DFT results

## amorphous InGaZnO4 of low density (5.24 g/cm³), Zn atom (bonded to 3 O; to 4 O without the defect; 3.86 Å from the defect) at interstitial H (charge -1; as a hydroxyl; nearest metals Ga at 2.4 Å, Zn at 2.5 Å, Zn at 2.5 Å, In at 2.6 Å and In at 3.1 Å)
r2SCAN results
remark: not checked against measurements; a learned potential made the glass; metals trap two of the electrons, and in HSE06 such forms are almost never as stable as charge +1; includes a lasting rearrangement of the glass; without the cell's charged background, about 0.2 eV higher per unit of positive charge; with the core hole its sign may differ
initial-state Zn 1s binding-energy shift (relative to its element's mean in the defect-free film): 0.79 eV
initial-state Zn 1s binding-energy shift (relative to the same atom without the defect): 0.68 eV